Computed values

formula & space group & system & functional & remark & result \\
\hline
YNi2Ge2 & I4/mmm & dilute Bi solute & r2SCAN meta-GGA & it replaces Ge & heat of solution ΔH$_{sol}$ at the solubility limit 0.95 eV; ΔV on adding the solute 12.5 Å³ per solute atom \\
thorium ruthenium silicide (ThRu$_2$Si$_2$) & No. 139 & Ag at infinite dilution & r2SCAN meta-GGA & it replaces Ru & heat of solution ΔH$_{sol}$ at the solubility limit 0.75 eV; ΔV on adding the solute 2.5 Å³ per solute atom \\
Sr-Pd-Bi compound SrPdBi & No. 62 & Cu at infinite dilution & r2SCAN+rVV10 & it replaces Pd & heat of solution ΔH$_{sol}$ at the solubility limit 0.30 eV; ΔV on adding the solute -1.4 Å³ per solute atom \\
hafnium tantalum carbide (Hf$_5$TaC$_6$) & No. 12 & Cu at infinite dilution & r2SCAN meta-GGA & it replaces C & heat of solution ΔH$_{sol}$ at the solubility limit 2.31 eV; ΔV on adding the solute 8.9 Å³ per solute atom \\
strontium aluminum germanide (Sr$_3$Al$_2$Ge$_2$) & No. 71 & Ga at infinite dilution & r2SCAN meta-GGA & it replaces Ge & heat of solution ΔH$_{sol}$ at the solubility limit -0.02 eV; ΔV on adding the solute 6.0 Å³ per solute atom \\
molybdenum carbide (Mo$_2$C) & No. 162 & Ru at infinite dilution & r2SCAN meta-GGA & it replaces Mo & heat of solution ΔH$_{sol}$ at the solubility limit 0.78 eV; ΔV on adding the solute -1.1 Å³ per solute atom \\
aluminum titanium nitride (AlTiN$_2$) & No. 123 & Pd at infinite dilution & r2SCAN meta-GGA & it replaces Al & heat of solution ΔH$_{sol}$ at the solubility limit 0.74 eV; ΔV on adding the solute 7.2 Å³ per solute atom \\
Y-Fe-Al compound YFe$_2$Al$_{10}$ & No. 63 & Sn at infinite dilution & r2SCAN meta-GGA & it replaces Al & heat of solution ΔH$_{sol}$ at the solubility limit 0.79 eV; ΔV on adding the solute 6.8 Å³ per solute atom \\
TaRu3 & P-6m2 & dilute Sn solute & r2SCAN meta-GGA & it replaces Ta & heat of solution ΔH$_{sol}$ at the solubility limit -0.46 eV; ΔV on adding the solute 2.0 Å³ per solute atom \\
Mn-Cu compound MnCu$_3$ & No. 221 & Sn at infinite dilution & r2SCAN meta-GGA & it replaces Mn & heat of solution ΔH$_{sol}$ at the solubility limit 0.03 eV; ΔV on adding the solute 6.3 Å³ per solute atom \\
Sr-Al compound SrAl$_4$ & No. 139 & W at infinite dilution & r2SCAN meta-GGA & it replaces Al & heat of solution ΔH$_{sol}$ at the solubility limit 1.26 eV; ΔV on adding the solute -5.1 Å³ per solute atom; binding energy E$_b$ of the most strongly bound adjacent solute–vacancy pair -0.49 eV \\
CY$_2$ electride & No. 166 & Cu at infinite dilution & r2SCAN+rVV10 & it replaces C & heat of solution ΔH$_{sol}$ at the solubility limit 1.67 eV; ΔV on adding the solute 8.4 Å³ per solute atom \\
Cu-Al compound Cu$_3$Al & No. 59 & Ge at infinite dilution & r2SCAN meta-GGA & it replaces Al & heat of solution ΔH$_{sol}$ at the solubility limit 0.23 eV; ΔV on adding the solute 1.3 Å³ per solute atom \\
cobalt gallium germanide (Co$_3$Ga$_2$Ge) & No. 65 & Sb at infinite dilution & r2SCAN meta-GGA & it replaces Ge & heat of solution ΔH$_{sol}$ at the solubility limit 1.11 eV; ΔV on adding the solute 7.8 Å³ per solute atom \\
titanium boride (Ti$_3$B$_4$) & No. 71 & Rh at infinite dilution & r2SCAN meta-GGA & it replaces Ti & heat of solution ΔH$_{sol}$ at the solubility limit 1.74 eV; ΔV on adding the solute -3.3 Å³ per solute atom \\
titanium tantalum nitride (Ti$_7$TaN$_8$) & No. 225 & Al at infinite dilution & r2SCAN meta-GGA & it replaces Ta & heat of solution ΔH$_{sol}$ at the solubility limit 0.50 eV; ΔV on adding the solute -4.5 Å³ per solute atom \\